When Sr3SnS4 (Pmm2) is calculated with r²SCAN, the powder d_eff is 162 pm/V, the largest nonlinear optical coefficient d with fundamental and second harmonic polarised in the same direction is 288 pm/V and the Miller's ratio is 0.891 pm/V.